Computed values

[DFT (r2SCAN)] NiSi (Pnma), interstitial P, most stable site, P takes a site of Ni and pushes that atom out, P next to 3 Ni and 4 Si, host Ni displaced off the lattice sites: partial charge on phosphorus from Bader analysis = -1.30 e, V_Bader(P) = 16.7 Å³
[DFT (r2SCAN)] tetragonal Al2Cu (I4/mcm, #140), bound P–vacancy pair, with the vacancy on the Al site,, 2 Cu and 4 Al around the phosphorus atom: partial charge on phosphorus from Bader analysis = -1.70 e, V_Bader(P) = 23.1 Å³
[DFT (r2SCAN)] zincblende GaP (F-43m, #216), P on the Ga site (PGa), net charge 0 e: Bader charge of one P atom 0.6 Å from the defect center = -0.03 e, average net Bader charge of 3 phosphorus atoms at a distance of 2.2 Å from the defect centre = -0.55 e, Bader charge of one P atom 2.8 Å from the defect center = -0.76 e, average net Bader charge of 3 gallium atoms at a distance of 3.4 Å from the defect centre = 0.81 e, average net Bader charge of 2 gallium atoms at a distance of 3.9 Å from the defect centre = 0.80 e, average net Bader charge of 3 phosphorus atoms at a distance of 4.0 Å from the defect centre = -0.79 e
[DFT (r2SCAN)] RuAl (Pm-3m), interstitial P, most stable site, P next to 2 Al and 4 Ru: partial charge on phosphorus from Bader analysis = -0.80 e, V_Bader(P) = 13.3 Å³
[DFT (r2SCAN)] cubic Rh (Fm-3m, #225), P substituting for Rh at the unstable stacking fault for 1/6[11-2] slip on (111): Bader charge on P at the site closest to the fault plane = -0.08 e, shortest interatomic distance from P at the site adjacent to the fault plane (closest site) = 2.533 Å, phosphorus Bader net charge away from the fault (bulk-like site) = -0.08 e, nearest-neighbor distance of P far from the fault = 2.486 Å, relaxation volume at a bulk-like site far from the fault plane = -1.4 Å³
[DFT (r2SCAN)] additional phosphorus atom in the amorphous TiN matrix, starting positions at the largest voids, after relaxation, mean over sites (remark: a learned potential made the glass): net atomic charge of P at its resting site from Bader analysis = -1.49 e, atomic volume of P at its relaxed site from Bader analysis = 22.1 Å³, local magnetic moment of P in the relaxed position = 0.0 μB, distance from P to its nearest neighbor at rest = 2.34 Å
[DFT (r2SCAN)] cubic InAs (F-43m, #216), P_As at the (111) CTB, rotational twin, defect charge q = 0: Bader charge on P at the site closest to the fault plane = -0.96 e, shortest interatomic distance from P at the site adjacent to the fault plane (closest site) = 2.581 Å, phosphorus Bader net charge away from the fault (bulk-like site) = -0.96 e, nearest-neighbor distance of P far from the fault = 2.581 Å, relaxation volume at a bulk-like site far from the fault plane = -5.9 Å³
[DFT (r2SCAN)] cubic Nb (Im-3m, #229), P_Nb at the (112) CTB, after a lateral shift from the ideal structure: Bader charge on P at the site closest to the fault plane = -1.41 e, shortest interatomic distance from P at the site adjacent to the fault plane (closest site) = 2.732 Å, phosphorus Bader net charge away from the fault (bulk-like site) = -1.41 e, nearest-neighbor distance of P far from the fault = 2.8 Å, relaxation volume at a bulk-like site far from the fault plane = -7.2 Å³
[DFT (r2SCAN)] 4H-SiC, F atom occupying a C lattice site adjacent to a P atom occupying a Si lattice site (FC–PSi), 4H polytype, charge +2, on the C site with 4 Si at 1.89 Å and the Si site with 4 C at 1.89 to 1.90 Å, atom: P with 3 C at 1.83 to 1.87 Å, part of the defect: ground-state Bader charge of P = 1.37 e
[DFT (r2SCAN)] hexagonal Ru (P63/mmc, #194), cleavage fracture on a (0001) plane decorated with P_Ru substitutional defects, 1 P per 4 primitive in-plane unit cells (planar density 3.95 × 10¹⁴ cm⁻²), electrically neutral cell, cleaved between layers initially 2.13 Å apart, P on the relaxed fracture surface: partial charge on phosphorus from Bader analysis = -0.29 e, nearest P–Ru separation = 2.451 Å, P height above the topmost host atom = -0.04 Å
[DFT (r2SCAN)] Cu (Fm-3m), P on Cu's site at the coherent twin boundary on (111): Bader charge on P at the site closest to the fault plane = -0.58 e, shortest interatomic distance from P at the site adjacent to the fault plane (closest site) = 2.527 Å, phosphorus Bader net charge away from the fault (bulk-like site) = -0.57 e, nearest-neighbor distance of P far from the fault = 2.529 Å, relaxation volume at a bulk-like site far from the fault plane = 1.3 Å³
[r2SCAN on r2SCAN+rVV10 geometries] bare α-Al2O3 (0001) substrate, P atom (bonded to 3 H, and to Al of the surface) of intact adsorbed PH3, adsorbate coverage of 0.73 per nm²: ground-state Bader charge of P = 1.41 e, net Bader charge of the core-ionized phosphorus atom, core-hole charge included = 0.24 e, increase in the adsorbate's Bader electron population with the core hole (an overestimate of the charge transfer) = 0.19
[DFT (r2SCAN)] monoclinic HfO2 (P21/c, #14), P atom occupying an O lattice site (PO), charge -1, on the O site with 3 Hf at 2.04 to 2.14 Å, atom: P with 5 Hf at 2.38 to 3.06 Å and 8 O at 2.72 to 3.07 Å, part of the defect: ground-state Bader charge of P = -1.33 e
[r2SCAN (VASP)] cubic InSb (F-43m, #216), P_Sb at the ISF on the (111) plane, net charge 0 e: Bader charge on P at the site closest to the fault plane = -0.8 e, minimum P–In separation for the site nearest the fault plane = 2.640 Å, off-center displacement of P at the site closest to the fault plane = 0.01 Å, phosphorus Bader net charge away from the fault (bulk-like site) = -0.8 e, d_min(P–In) far from the fault = 2.638 Å, distance of the P atom from its ideal site in the bulk-like region far from the fault = 0.00 Å
[DFT (r2SCAN)] Ge-I, B on a lattice site adjacent to P on a lattice site (BGe–PGe), at the measured lattice, charge 0, atom: P with 1 B at 2.06 Å and 3 Ge at 2.45 Å, part of the defect: ground-state Bader charge of P = -0.56 e
[DFT (r2SCAN)] cubic AlIr (Pm-3m, #221), migration of the P interstitial, P adjacent to 3 Al and 2 Ir at the highest saddle of the three-dimensional diffusion path, with host Al shifted out of lattice positions (remark: the real crystal is probably full of vacancies, unlike this ideal one): partial charge on phosphorus from Bader analysis = -0.81 e, V_Bader(P) = 13.9 Å³
[DFT (r2SCAN)] zincblende InP (F-43m, #216), P self-interstitial (P_i), charge +1, atom: P with 2 P at 2.22 Å and 1 In at 2.46 Å, part of the defect: ground-state Bader charge of P = -0.28 e, change in P Bader charge relative to the perfect crystal = 0.54 e
[DFT (r2SCAN)] α-GaN, P atom occupying a N lattice site adjacent to a vacant N site (PN–VN), charge +1, atom: P with 4 Ga at 2.21 to 2.23 Å, part of the defect: ground-state Bader charge of P = -1.02 e
[DFT (r2SCAN)] sinoite (Si2N2O), P atom occupying a Si lattice site adjacent to H at an interstitial site (P_Si–H_i), charge 0, atom: P with 1 H at 1.42 Å, 1 O at 1.61 Å and 3 N at 1.69 to 1.89 Å, part of the defect: ground-state Bader charge of P = 3.34 e
[DFT (r2SCAN)] orthorhombic TiSi2 (Fddd, #70), migration of the P interstitial, at rest P takes a site of Si and pushes that atom out, with a the shortest axis and c the longest, at the highest saddle for diffusion along [100], P next to 5 Ti and 9 Si, host Si displaced off the lattice sites: partial charge on phosphorus from Bader analysis = -1.17 e, V_Bader(P) = 17.6 Å³
[DFT (r2SCAN)] an extra P atom in amorphous Ta36Si14N50, relaxed from the largest voids, mean over sites (remark: a learned potential made the glass): net atomic charge of P at its resting site from Bader analysis = -0.65 e, atomic volume of P at its relaxed site from Bader analysis = 19.1 Å³, local magnetic moment of P in the relaxed position = 0.0 μB, distance from P to its nearest neighbor at rest = 1.99 Å
[DFT (r2SCAN)] ZnO (P63mc), P on O's site at the I1 stacking fault on (0001), charge -1: Bader charge on P at the site closest to the fault plane = -0.98 e, shortest interatomic distance from P at the site adjacent to the fault plane (closest site) = 2.206 Å, phosphorus Bader net charge away from the fault (bulk-like site) = -0.99 e, nearest-neighbor distance of P far from the fault = 2.206 Å